Calculated properties

According to PW91, Au2 Sr1 in #191 (biaxially strained by -1.5% in the (0001) plane) has an electronic DOS in a window of about ±0.2 eV centered on the Fermi energy of 0.331 states/eV per atom, an avg. Fermi velocity v_F of 7.966 10⁵ m/s, a ΔE vs. the undeformed cell of 5.662 meV/atom and a ⟨σ_∥⟩ (tension positive) of -2.188 GPa.
According to PBE0@PBE, lithium nitride hydride in #88 (biaxially strained by -2% in the (100) plane) has a theoretical band gap of 3.69 eV.
At the DFT (PBE) level, Al1 Bi2 O6 Ru1 in #225 (remark: doubtful) shows a maximum spin magnetic moment on a single atom of 0.539 μ_B.
According to DFT (PBE), AlN in Fm-3m (+2% biaxial strain in the (111) plane) has an average ε_∞ of 5.183, a direction-averaged n(0) of 2.277 and an optical birefringence (extraordinary minus ordinary) of -0.032. Experimentally, unstrained AlN (P63mc) has an electronic permittivity of 4.6 and a refractive index of 2.1.
According to SevenNet-0 (machine-learned potential), O6 Si2 Sn1 in #5 (P = 4 GPa) has a mean atomic volume of 13.4 Å³ per atom.
At the DFT (PBEsol) level, RuCoSnAl in P4mm (+2% biaxial strain in the (001) plane) shows a net magnetization of 0.09 μB per atom.
At the GW (G0W0@PBE) level, Cd2SiMoO7 in Cm (-3% uniaxial strain along [010]) shows a theoretical band gap of 4.27 eV.
At the DFT (PBE) level, ordered CdSe0.25Te0.75 in #156 (biaxially strained by -2% in the (0001) plane) shows a ΔE vs. the undeformed cell of 5.969 meV/atom and a ⟨σ_∥⟩ (tension positive) of -1.383 GPa.